DFT results

Within LDA, the (110) surface of FeAl (space group Imma) (9.6 Å film) is found to have a near-Fermi-level density of states (DOS, window half-width ≈ 0.2 eV) of 0.946 states/eV per atom, a spin polarization near E_F of -47.88 % and a maximum local spin moment of 2.253 μB.